Computed values

| Compound | Symmetry | System | Functional | Result |
|---|---|---|---|---|
| Bi$_{8}$PtSi$_{7}$O$_{28}$ | P1, no. 1 | - | r2SCAN | volume 13.9 Å³/atom |
| Bi$_{8}$ZrAs$_{7}$S$_{24}$ | P1, no. 1 | - | r2SCAN+rVV10 | ΔH$_{f}$ -0.36 eV atom⁻¹ |
| Ga$_{2}$SiS | I$\bar{4}$2d, no. 122 | - | an optimally tuned hybrid with spin-orbit coupling | calculated energy gap 2.11 eV |
| lanthanum chromium oxide La$_{2}$CrO$_{6}$ | C2/c, no. 15 | (20$\bar{1}$)-oriented surface, non-spin-polarized | r2SCAN | surface energy γ 0.61 J/m^2 |